Simulation summary

[GGA-PBEsol] Zn5CdS3Te3 (space group P3m1, #156): elastic constant C44 = 18.72 GPa, Poisson's ratio (Hill average) = 0.322, longitudinal speed of sound in a polycrystal = 4.074 km/s, transverse speed of sound in a polycrystal = 2.086 km/s, elastic Debye temperature = 240.1 K
[PET-MAD-S 1.6 (machine-learned potential)] NaGaS2 (space group I-42d): elastic constant C44 = 22.96 GPa, Poisson's ratio (Hill average) = 0.367, longitudinal speed of sound in a polycrystal = 4.197 km/s, transverse speed of sound in a polycrystal = 1.924 km/s, elastic Debye temperature = 227.8 K
[MACE-MPA-0 (machine-learned potential)] TlLi2SbO4 (space group I-42m, #121): elastic constant C44 = 8.55 GPa, Poisson's ratio (Hill average) = 0.380, longitudinal speed of sound in a polycrystal = 3.618 km/s, transverse speed of sound in a polycrystal = 1.591 km/s, elastic Debye temperature = 216.2 K
[MACE-MPA-0 (machine-learned potential)] Sr4SnTe5 (strontium tin telluride) (space group I4/mmm, #139): elastic constant C44 = 13.55 GPa, Poisson's ratio (Hill average) = 0.257, longitudinal speed of sound in a polycrystal = 3.600 km/s, transverse speed of sound in a polycrystal = 2.058 km/s, elastic Debye temperature = 204.3 K
[PET-MAD-S 1.6 (machine-learned potential)] Ga3CuAs2Se2 (space group P-4m2, #115): elastic constant C44 = 44.72 GPa, Poisson's ratio (Hill average) = 0.271, longitudinal speed of sound in a polycrystal = 4.489 km/s, transverse speed of sound in a polycrystal = 2.514 km/s, elastic Debye temperature = 295.6 K
[PET-OMat-S (machine-learned potential)] MgTaRh2 (space group I4/mmm): elastic constant C44 = 85.48 GPa, Poisson's ratio (Hill average) = 0.339, longitudinal speed of sound in a polycrystal = 4.994 km/s, transverse speed of sound in a polycrystal = 2.467 km/s, elastic Debye temperature = 330.3 K
[EAM (force field)] Ta-W-Co compound Ta3W2Co (space group P4/mmm, #123): elastic constant C44 = 100.5 GPa, Poisson's ratio (Hill average) = 0.318, longitudinal speed of sound in a polycrystal = 4.298 km/s, transverse speed of sound in a polycrystal = 2.220 km/s, elastic Debye temperature = 293.2 K
[PET-OMat-S (machine-learned potential)] ZrTi2Mo (space group P4/mmm) (remark: doubtful: the cell is unstable against strain in DFT): elastic constant C44 = 1.50 GPa, Poisson's ratio (Hill average) = 0.450
[LDA] Li-Zr-Rh-Pb compound LiZrRhPb (space group F-43m, #216): elastic constant C44 = 81.37 GPa, Poisson's ratio (Hill average) = 0.306, longitudinal speed of sound in a polycrystal = 4.619 km/s, transverse speed of sound in a polycrystal = 2.440 km/s, elastic Debye temperature = 318.6 K
[PET-MAD-S 1.6 (machine-learned potential)] LuSc2InN (lutetium scandium indium nitride) (space group P4/mmm, #123): elastic constant C44 = 71.49 GPa, Poisson's ratio (Hill average) = 0.212, longitudinal speed of sound in a polycrystal = 5.141 km/s, transverse speed of sound in a polycrystal = 3.109 km/s, elastic Debye temperature = 386.0 K
[EAM (force field)] FeCo4Pd (space group P3m1): elastic constant C44 = 51.20 GPa, Poisson's ratio (Hill average) = 0.358, longitudinal speed of sound in a polycrystal = 5.085 km/s, transverse speed of sound in a polycrystal = 2.391 km/s, elastic Debye temperature = 350.7 K
[GGA-PBEsol] Sr3CdC4N8 (space group R-3m): elastic constant C44 = 5.87 GPa, highest zone-centre vibration of the computed cell = 2074 cm⁻¹, energy of mixing from CdCN2 and SrCN2 in the R-3m structure = 17.02 meV/atom, Poisson's ratio (Hill average) = 0.395
[MACE-MPA-0 (machine-learned potential)] GaInRbCsO4 (space group I-4, #82): elastic constant C44 = 20.79 GPa, highest zone-centre vibration of the computed cell = 686.5 cm⁻¹, energy of mixing from CsRbGa2O4 and CsRbIn2O4 in the I-4 structure = 4.939 meV/atom, Poisson's ratio (Hill average) = 0.347, longitudinal speed of sound in a polycrystal = 3.841 km/s, transverse speed of sound in a polycrystal = 1.857 km/s
[GFN1-xTB (tight binding)] Pb3HgSe3Te (space group R3m) (remark: doubtful: the cell is unstable against strain in DFT): elastic constant C44 = 75.45 GPa, Poisson's ratio (Hill average) = 0.300, longitudinal speed of sound in a polycrystal = 3.847 km/s, transverse speed of sound in a polycrystal = 2.054 km/s, elastic Debye temperature = 230.1 K
[rVV10] ZrTeH2 (space group R-3m, #166): elastic constant C44 = 8.77 GPa, Poisson's ratio (Hill average) = 0.279
[PET-OMat-S (machine-learned potential)] Ga7NP3Sb3 (space group R3m, #160): elastic constant C44 = 25.61 GPa, Poisson's ratio (Hill average) = 0.362, longitudinal speed of sound in a polycrystal = 4.028 km/s, transverse speed of sound in a polycrystal = 1.871 km/s, elastic Debye temperature = 219.7 K
[PET-MAD-S 1.6 (machine-learned potential)] ordered TiGa0.5Al1.5 (space group R-3m, #166): elastic constant C44 = 88.46 GPa, Poisson's ratio (Hill average) = 0.170, longitudinal speed of sound in a polycrystal = 7.218 km/s, transverse speed of sound in a polycrystal = 4.554 km/s, elastic Debye temperature = 597.9 K
[GGA-PBEsol] Y-Zr-Li compound YZrLi2 (space group Fm-3m, #225): elastic constant C44 = 36.91 GPa, Drude plasma energy (mean over directions) = 3.617 eV, resistivity times mean free path, ρλ (mean over directions) = 11.69 10⁻¹⁶ Ω m², Poisson's ratio (Hill average) = 0.287, longitudinal speed of sound in a polycrystal = 4.364 km/s, transverse speed of sound in a polycrystal = 2.385 km/s
[MACE-MPA-0 (machine-learned potential)] Ag2SeI4 (space group I4/m, #87): elastic constant C44 = 5.18 GPa, Poisson's ratio (Hill average) = 0.139, longitudinal speed of sound in a polycrystal = 1.583 km/s, transverse speed of sound in a polycrystal = 1.025 km/s, elastic Debye temperature = 98.67 K
[PET-OMAD-S (machine-learned potential)] AlGa4AsSb4 (space group R3m, #160): elastic constant C44 = 24.32 GPa, Poisson's ratio (Hill average) = 0.272, Vickers hardness (empirical estimate) = 4.151 GPa, longitudinal speed of sound in a polycrystal = 4.089 km/s, transverse speed of sound in a polycrystal = 2.289 km/s, elastic Debye temperature = 251.4 K
[HSE06] ordered Sn0.375Si0.625 (space group P-43m, #215): elastic constant C44 = 58.13 GPa, Poisson's ratio (Hill average) = 0.228, Vickers hardness (empirical estimate) = 7.199 GPa, longitudinal speed of sound in a polycrystal = 5.749 km/s, transverse speed of sound in a polycrystal = 3.411 km/s, elastic Debye temperature = 383.9 K
[PET-MAD-S 1.6 (machine-learned potential)] Au2Ca2AsSb (space group P3m1, #156): elastic constant C44 = 23.73 GPa, Poisson's ratio (Hill average) = 0.280, longitudinal speed of sound in a polycrystal = 3.417 km/s, transverse speed of sound in a polycrystal = 1.890 km/s, elastic Debye temperature = 217.4 K
[EAM (force field)] Ag-Al compound AgAl7 (space group P4/mmm, #123): elastic constant C44 = 30.60 GPa, Poisson's ratio (Hill average) = 0.362, longitudinal speed of sound in a polycrystal = 5.735 km/s, transverse speed of sound in a polycrystal = 2.668 km/s, elastic Debye temperature = 350.3 K
[MACE-MPA-0 (machine-learned potential)] RbK2Cu3P2 (space group R-3m): elastic constant C44 = 14.59 GPa, highest zone-centre vibration of the computed cell = 352.9 cm⁻¹, Poisson's ratio (Hill average) = 0.289, longitudinal speed of sound in a polycrystal = 3.165 km/s, transverse speed of sound in a polycrystal = 1.724 km/s, elastic Debye temperature = 196.6 K